DFT results

## polar orthorhombic HfO₂ with Si substituting for 6.25% of the cations, clamped to the polar phase's (001) plane at 0% biaxial strain, in its own lowest orientation, one quasi-random Hf30Si2O64 cell
GGA-PBEsol results
remark: not checked against measurements
total energy difference with respect to the Pca2_1 ferroelectric film: 0.0 meV per formula unit

## polar orthorhombic (Pca21) Hf₀.₅Zr₀.₅O₂ with Sc on 6.25% of the cation sites and compensating vacancies on 1.56% of the O sites, clamped to the polar phase's (001) plane at -3% biaxial strain, in its own lowest orientation, one quasi-random Hf15Zr15Sc2O63 cell
GGA-PBEsol results
remark: not checked against measurements
total energy difference with respect to the Pca2_1 ferroelectric film: -59.9 meV per formula unit

## tetragonal-phase HfO₂ with space group P42/nmc, clamped to the polar phase's (011) plane at -1% biaxial strain, in its own lowest orientation
LDA results
remark: the same calculation in r2SCAN+rVV10 missed its lab check; the tetragonal cell is distorted, and is tetragonal only on average
total energy difference with respect to the Pca2_1 ferroelectric film: 57.6 meV per formula unit

## monoclinic Hf₀.₅Zr₀.₅O₂, space group P21/c, clamped to the polar phase's (001) plane at +3% biaxial strain, in its own lowest orientation, one quasi-random Hf16Zr16O64 cell
GGA-PBEsol results
remark: not checked against measurements
total energy difference with respect to the Pca2_1 ferroelectric film: -121.2 meV per formula unit

## HfO₂ (Pbcn, SG 60) with magnesium at 3.12% of cation sites, charge neutrality being kept by oxygen vacancies at 1.56% of oxygen sites, clamped to the polar phase's (001) plane at -3% biaxial strain, in its own lowest orientation, one quasi-random Hf31MgO63 cell
HSE06 on r2SCAN+rVV10 geometries results
remark: not checked against measurements
total energy difference with respect to the Pca2_1 ferroelectric film: -59.1 meV per formula unit

## Y-doped tetragonal (P42/nmc) ZrO₂ with Y on 6.25% of cation sites and compensating vacancies on 1.56% of O sites, clamped to the polar phase's (001) plane at +2% biaxial strain, in its own lowest orientation, one quasi-random Zr30Y2O63 cell
r²SCAN results
remark: the same calculation in r2SCAN+rVV10 missed its lab check; the tetragonal cell is distorted, and is tetragonal only on average
total energy difference with respect to the Pca2_1 ferroelectric film: 1.4 meV per formula unit

## polar orthorhombic (Pca21) ZrO₂ with Ba on 3.12% of the cation sites and compensating vacancies on 1.56% of the O sites, clamped to the polar phase's (001) plane at +1% biaxial strain, in its own lowest orientation, one quasi-random Zr31BaO63 cell
GGA-PBEsol results
remark: not checked against measurements
total energy difference with respect to the Pca2_1 ferroelectric film: -5.1 meV per formula unit

## Ga-doped antipolar orthorhombic Pbca Hf₀.₅Zr₀.₅O₂ with 6.25% Ga on the cation sites and 1.56% charge-compensating O vacancies on the O sites, clamped to the polar phase's (001) plane at -1% biaxial strain, in its own lowest orientation, one quasi-random Hf15Zr15Ga2O63 cell
GGA-PBEsol results
remark: not checked against measurements
total energy difference with respect to the Pca2_1 ferroelectric film: -7.7 meV per formula unit

## antipolar orthorhombic (Pbca) HfO2 with Sr on 3.12% of the cation sites and compensating vacancies on 1.56% of the O sites, clamped to the polar phase's (111) plane at +1% biaxial strain, in its own lowest orientation, one quasi-random Hf31SrO63 cell
GGA-PBEsol results
remark: not checked against measurements
total energy difference with respect to the Pca2_1 ferroelectric film: -11.6 meV per formula unit

## Al-doped antipolar orthorhombic Pbca ZrO₂ with 6.25% Al on the cation sites and 1.56% charge-compensating O vacancies on the O sites, clamped to the polar phase's (111) plane at 0% biaxial strain, in its own lowest orientation, one quasi-random Zr30Al2O63 cell
r2SCAN+rVV10 results
remark: not checked against measurements
total energy difference with respect to the Pca2_1 ferroelectric film: 10.4 meV per formula unit

## antipolar orthorhombic (Pbca) Hf0.5Zr0.5O2 with Mg on 3.12% of the cation sites and compensating vacancies on 1.56% of the O sites, clamped to the polar phase's (111) plane at +3% biaxial strain, in its own lowest orientation, one quasi-random Zr16Hf15MgO63 cell
HSE06 on r2SCAN+rVV10 geometries results
remark: not checked against measurements
total energy difference with respect to the Pca2_1 ferroelectric film: 12.3 meV per formula unit

## antipolar Pbca-ZrO₂ with 6.25% of the host cations replaced by germanium, clamped to the polar phase's (001) plane at -2% biaxial strain, in its own lowest orientation, one quasi-random Zr30Ge2O64 cell
LDA results
remark: not checked against measurements
total energy difference with respect to the Pca2_1 ferroelectric film: -11.0 meV per formula unit

## Sc-doped antipolar orthorhombic Pbca ZrO₂ with 6.25% Sc on the cation sites and 1.56% charge-compensating O vacancies on the O sites, clamped to the polar phase's (001) plane at +2% biaxial strain, in its own lowest orientation, one quasi-random Zr30Sc2O63 cell
r²SCAN results
remark: not checked against measurements
total energy difference with respect to the Pca2_1 ferroelectric film: -13.2 meV per formula unit

## Mg-doped tetragonal (P42/nmc) ZrO₂ with Mg on 3.12% of cation sites and compensating vacancies on 1.56% of O sites, clamped to the polar phase's (001) plane at -1% biaxial strain, in its own lowest orientation, one quasi-random Zr31MgO63 cell
r2SCAN+rVV10 results
remark: this method missed its lab check
total energy difference with respect to the Pca2_1 ferroelectric film: 15.2 meV per formula unit

## tetragonal (P42/nmc) ZrO₂ doped with 6.25 at.% Ti (cation basis), clamped to the polar phase's (001) plane at -2% biaxial strain, in its own lowest orientation, one quasi-random Zr30Ti2O64 cell
r2SCAN+rVV10 results
remark: this method missed its lab check
total energy difference with respect to the Pca2_1 ferroelectric film: 12.3 meV per formula unit

## tetragonal (P42/nmc) HfO2 with Ti on 6.25% of the cation sites, clamped to the polar phase's (111) plane at -1% biaxial strain, in its own lowest orientation, one quasi-random Hf30Ti2O64 cell
HSE06 on r2SCAN+rVV10 geometries results
remark: the same calculation in r2SCAN+rVV10 missed its lab check; the tetragonal cell is distorted, and is tetragonal only on average
total energy difference with respect to the Pca2_1 ferroelectric film: 32.5 meV per formula unit

## antipolar Pbca-Hf₀.₅Zr₀.₅O₂ with 6.25% of the host cations replaced by titanium, clamped to the polar phase's (111) plane at -2% biaxial strain, in its own lowest orientation, one quasi-random Hf15Zr15Ti2O64 cell
GGA-PBEsol results
remark: not checked against measurements
total energy difference with respect to the Pca2_1 ferroelectric film: -20.0 meV per formula unit

## Sr-doped tetragonal (P42/nmc) ZrO₂ with Sr on 3.12% of cation sites and compensating vacancies on 1.56% of O sites, clamped to the polar phase's (111) plane at -1% biaxial strain, in its own lowest orientation, one quasi-random Zr31SrO63 cell
GGA-PBEsol results
remark: the same calculation in r2SCAN+rVV10 missed its lab check
total energy difference with respect to the Pca2_1 ferroelectric film: 10.7 meV per formula unit

## Ba-doped antipolar orthorhombic Pbca HfO₂ with 3.12% Ba on the cation sites and 1.56% charge-compensating O vacancies on the O sites, clamped to the polar phase's (001) plane at -2% biaxial strain, in its own lowest orientation, one quasi-random Hf31BaO63 cell
GGA-PBEsol results
remark: not checked against measurements
total energy difference with respect to the Pca2_1 ferroelectric film: -45.9 meV per formula unit

## polar orthorhombic (Pca21) Hf₀.₅Zr₀.₅O₂ with Y on 6.25% of the cation sites and compensating vacancies on 1.56% of the O sites, clamped to the polar phase's (111) plane at 0% biaxial strain, in its own lowest orientation, one quasi-random Hf15Zr15Y2O63 cell
HSE06 on r2SCAN+rVV10 geometries results
remark: not checked against measurements
total energy difference with respect to the Pca2_1 ferroelectric film: 0.0 meV per formula unit

## polar orthorhombic HfO₂ with Ce substituting for 6.25% of the cations, clamped to the polar phase's (111) plane at +2% biaxial strain, in its own lowest orientation, one quasi-random Hf30Ce2O64 cell
LDA results
remark: not checked against measurements
total energy difference with respect to the Pca2_1 ferroelectric film: 0.0 meV per formula unit

## Al-doped m-HfO₂ (P21/c), 6.25 cat% Al, with 1.56% compensating O vacancies, clamped to the polar phase's (111) plane at -2% biaxial strain, in its own lowest orientation, one quasi-random Hf30Al2O63 cell
HSE06 on r2SCAN+rVV10 geometries results
remark: not checked against measurements; the polar phase is strongly distorted; the monoclinic phase is strongly distorted
total energy difference with respect to the Pca2_1 ferroelectric film: -20.3 meV per formula unit

## tetragonal (P42/nmc) ZrO2 with Gd on 6.25% of the cation sites and compensating vacancies on 1.56% of the O sites, clamped to the polar phase's (111) plane at -2% biaxial strain, in its own lowest orientation, one quasi-random Zr30Gd2O63 cell
HSE06 on r2SCAN+rVV10 geometries results
remark: the same calculation in r2SCAN+rVV10 missed its lab check; the polar phase is strongly distorted
total energy difference with respect to the Pca2_1 ferroelectric film: -6.2 meV per formula unit

## polar orthorhombic (Pca21) Hf₀.₅Zr₀.₅O₂ with La on 6.25% of the cation sites and compensating vacancies on 1.56% of the O sites, clamped to the polar phase's (001) plane at -3% biaxial strain, in its own lowest orientation, one quasi-random Hf15Zr15La2O63 cell
LDA results
remark: not checked against measurements
total energy difference with respect to the Pca2_1 ferroelectric film: -56.7 meV per formula unit

## Al-doped m-Hf₀.₅Zr₀.₅O₂ (P21/c), 6.25 cat% Al, with 1.56% compensating O vacancies, clamped to the polar phase's (001) plane at -3% biaxial strain, in its own lowest orientation, one quasi-random Hf15Zr15Al2O63 cell
r²SCAN results
remark: not checked against measurements
total energy difference with respect to the Pca2_1 ferroelectric film: -43.4 meV per formula unit